Formula; Symmetry; Theory; Result
cubic Nd3Au3Bi4; #220; r2SCAN+rVV10; "electron effective mass for density of states calculations 0.63 m0; density of states effective mass of holes m_dh 7.19 m0; minimum energy separation to the next conduction band for states near the CBM 0.00 eV; smallest principal value of the conduction-band effective mass tensor 0.20 m0; effective electron mass m_n* in the direction of largest mass 0.20 m0; splitting between the spin-up and spin-down conduction band minima 0.00 eV"
cubic ordered Cd0.25Zn0.75Se; #215; DFT-r2SCAN; "electron effective mass for density of states calculations 0.12 m0; density of states effective mass of holes m_dh 2.21 m0; minimum energy separation to the next conduction band for states near the CBM 1.76 eV; smallest principal value of the conduction-band effective mass tensor 0.13 m0; effective electron mass m_n* in the direction of largest mass 0.13 m0; splitting between the spin-up and spin-down conduction band minima 0.00 eV"
monoclinic CaBiO2Cl; #11; r2SCAN+rVV10; "electron effective mass for density of states calculations 1.68 m0; density of states effective mass of holes m_dh 2.68 m0; minimum energy separation to the next conduction band for states near the CBM 0.39 eV; smallest principal value of the conduction-band effective mass tensor 0.54 m0; effective electron mass m_n* in the direction of largest mass 3.75 m0; splitting between the spin-up and spin-down conduction band minima 0.00 eV"
orthorhombic AgPtPS2; #36; a calculation of effective masses (r2SCAN on HSE06's structure, without spin-orbit coupling); "electron effective mass for density of states calculations 0.53 m0; density of states effective mass of holes m_dh 0.64 m0; direction-averaged hole mass 0.55 m0; minimum energy separation to the next conduction band for states near the CBM 0.31 eV; smallest principal value of the conduction-band effective mass tensor 0.26 m0; effective electron mass m_n* in the direction of largest mass 0.53 m0"
monoclinic Mg2GaPN4; #7; r2SCAN+rVV10; "electron effective mass for density of states calculations 0.34 m0; density of states effective mass of holes m_dh 1.71 m0; minimum energy separation to the next conduction band for states near the CBM 1.52 eV; smallest principal value of the conduction-band effective mass tensor 0.34 m0; effective electron mass m_n* in the direction of largest mass 0.36 m0; splitting between the spin-up and spin-down conduction band minima 0.00 eV"
monoclinic Bi4GeS7; #12; DFT-r2SCAN; "electron effective mass for density of states calculations 0.34 m0; density of states effective mass of holes m_dh 1.43 m0; r²SCAN mean hole effective mass m_h* 0.75 m0; minimum energy separation to the next conduction band for states near the CBM 0.18 eV; smallest principal value of the conduction-band effective mass tensor 0.15 m0; effective electron mass m_n* in the direction of largest mass 0.81 m0"
tetragonal Al2GeSe; #122; DFT-r2SCAN; "electron effective mass for density of states calculations 0.61 m0; density of states effective mass of holes m_dh 2.10 m0; minimum energy separation to the next conduction band for states near the CBM 0.00 eV; smallest principal value of the conduction-band effective mass tensor 0.36 m0; effective electron mass m_n* in the direction of largest mass 0.45 m0; splitting between the spin-up and spin-down conduction band minima 0.00 eV"
monoclinic Sr5Ge2N6; #15; r2SCAN+rVV10, without spin-orbit coupling, at 300 K; "electron effective mass for density of states calculations 0.30 m0; density of states effective mass of holes m_dh 2.76 m0"